According to MACE-MPA-0 (machine-learned potential), tetragonal Cu₂RuAl₂ (I4/mmm, #139) has a volume per atom of 13 Å³/atom. At the WC level, rhombohedral CrLiSe₂ (R3̄m, #166) shows a volume per atom of 18 Å³/atom. At the DFT-PBEsol level, MgZnO2 (Pna21) shows a volume per atom of 12 Å³/atom. According to DFT-PBEsol, tetragonal Sn₄SSe₂Te (I4̄m2, #119) has a volume per atom of 27 Å³/atom. According to SevenNet-l3i5 (machine-learned potential), CsY2Br7 (Cmmm) has a volume per atom of 38 Å³/atom. According to DFT-PBEsol, PbMgSn3Se2Te3 (Amm2) has a volume per atom of 29 Å³/atom. At the DFT-PBEsol level, hexagonal dinickel germanide (P6̄2m, #189) (under biaxial strain of +1% in the (0001) plane) shows a volume per atom of 12 Å³/atom. At the DFT (r2SCAN) level, tetragonal ZnNiPtTi (I4̄m2, #119) shows a volume per atom of 14 Å³/atom. At the DFT (r2SCAN) level, PtCu5Al4 (P3m1) shows a volume per atom of 14 Å³/atom. At the DFT (r2SCAN) level, tetragonal ordered Tl₂Se₂.₅Te₀.₅ (I4/m, #87) shows a volume per atom of 28 Å³/atom. At the MACE-MPA-0 (machine-learned potential) level, tetragonal Mn₂VGe (P4/mmm, #123) (under biaxial strain of +1.2% in the (100) plane) shows a volume per atom of 12 Å³/atom. At the PET-OMAD-S (machine-learned potential) level, rhombohedral Ti₃HfC₃Si (R3m, #160) (-0.5% uniaxial strain parallel to [0001]) shows a volume per atom of 12 Å³/atom.